DFT results

[LDA on r²SCAN+rVV10 geometries] t-HfO2 (101) slab in vacuum (P42/nmc, 6 cation layers), indexing cell 3.6 Å × 3.6 Å × 5.2 Å, H2O uptake of 2 per 45 Å² per side (remark: not checked against measurements): E − E_ref (ref.: bulk monoclinic P21/c with isolated H2O at 0 K) = 146.5 meV per cation, total energy of the corresponding bulk phase relative to the bulk m-phase (P21/c) = 114.6 meV per cation
[PBEsol on r²SCAN+rVV10 geometries] a free-standing (010) film of 6 cation layers cut from non-polar orthorhombic (Pbcn) Hf0.5Zr0.5O2, indexed on a 4.9 × 5.7 × 5.2 Å cell, Hf and Zr in alternate planes, with 1 H2O taken up on each face per 26 Å² cell (remark: not checked against measurements; it may have no barrier to the lower form; only metastable): E − E_ref (ref.: bulk monoclinic P21/c with isolated H2O at 0 K) = 290.9 meV per cation
[r²SCAN+rVV10] slab model of the monoclinic ZrO2 (-111) surface (P21/c, free-standing, 8 cation layers), adsorbate density 4 H2O/44 Å² on each face (remark: not checked against measurements): E − E_ref (ref.: bulk monoclinic P21/c with isolated H2O at 0 K) = -68.5 meV per cation